Calculated properties

At the PET-OMAD-S+D3(BJ) (machine-learned potential) level, GaIn2Sb2As (space group Imm2) shows a formation energy from the elements of 0.0 eV/atom.